Simulation summary

| Crystal | Space group | Theory | Remark | Result |
|---|---|---|---|---|
| USr2Cs3Te6 | C2/m, monoclinic | r2SCAN+rVV10 | may be too low, without LO-TO splitting | highest phonon frequency 158 cm-1 |
| Ga12CrDy4 | Im-3m, cubic | r2SCAN meta-GGA | - | highest phonon frequency 243 cm-1; mean phonon frequency 132 cm-1; Debye temperature of the mean phonon frequency 254 K; widest phonon gap 55 cm-1; zero point energy 24.6 meV/atom; isochoric specific heat at 298 K 0.265 J/(g K) |
| Rb2In2As2O | C2/m | r2SCAN+rVV10 | - | highest phonon frequency 661 cm-1; highest longitudinal phonon frequency at gamma 661 cm-1; mean phonon frequency 143 cm-1; Debye temperature of the mean phonon frequency 274 K; widest phonon gap 356 cm-1; zero point energy 26.6 meV/atom |
| arsenopyrite-type RuSbTe | P21/c, monoclinic | r2SCAN meta-GGA | - | highest phonon frequency 274 cm-1; highest longitudinal phonon frequency at gamma 274 cm-1; mean phonon frequency 166 cm-1; Debye temperature of the mean phonon frequency 318 K; widest phonon gap 0 cm-1; zero point energy 30.8 meV/atom |
| BiSiTe3 | R-3, rhombohedral | r2SCAN+rVV10 | - | highest phonon frequency 496 cm-1; mean phonon frequency 136 cm-1; Debye temperature of the mean phonon frequency 261 K; widest phonon gap 139 cm-1; zero point energy 25.3 meV/atom; isochoric specific heat at 298 K 0.190 J/(g K) |
| keutschite (Cu2AgAsS4) | - | r2SCAN meta-GGA | - | highest phonon frequency 365 cm-1; highest longitudinal phonon frequency at gamma 357 cm-1; mean phonon frequency 186 cm-1; Debye temperature of the mean phonon frequency 357 K; widest phonon gap 43 cm-1; zero point energy 34.6 meV/atom |
| In2Sr3As4 | C2/c, monoclinic | r2SCAN+rVV10 | - | highest phonon frequency 238 cm-1; highest longitudinal phonon frequency at gamma 238 cm-1; mean phonon frequency 124 cm-1; Debye temperature of the mean phonon frequency 238 K; widest phonon gap 0 cm-1; zero point energy 23.1 meV/atom |
| CaB12H12 | C2/c | r2SCAN meta-GGA | - | highest phonon frequency 2650 cm-1; highest longitudinal phonon frequency at gamma 2650 cm-1; mean phonon frequency 1018 cm-1; Debye temperature of the mean phonon frequency 1953 K; widest phonon gap 1383 cm-1; zero point energy 189.4 meV/atom |
| Cs3Cr2Br9 | P63/mmc | r2SCAN+U+rVV10 | - | highest phonon frequency 293 cm-1; mean phonon frequency 113 cm-1; Debye temperature of the mean phonon frequency 217 K; widest phonon gap 74 cm-1; zero point energy 21.0 meV/atom; isochoric specific heat at 298 K 0.276 J/(g K) |
| BaGeB2S6 | P1, triclinic | r2SCAN meta-GGA | - | highest phonon frequency 719 cm-1; highest longitudinal phonon frequency at gamma 710 cm-1; mean phonon frequency 309 cm-1; Debye temperature of the mean phonon frequency 593 K; widest phonon gap 119 cm-1; zero point energy 57.5 meV/atom |
| Ag2F5 | C2/m | r2SCAN meta-GGA | - | highest phonon frequency 624 cm-1; highest longitudinal phonon frequency at gamma 610 cm-1; mean phonon frequency 242 cm-1; Debye temperature of the mean phonon frequency 464 K; widest phonon gap 45 cm-1; zero point energy 44.9 meV/atom |
| CaSr5S6 | C2/m, monoclinic | r2SCAN+rVV10 | - | highest phonon frequency 305 cm-1; highest longitudinal phonon frequency at gamma 305 cm-1; mean phonon frequency 169 cm-1; Debye temperature of the mean phonon frequency 324 K; widest phonon gap 0 cm-1; zero point energy 31.4 meV/atom |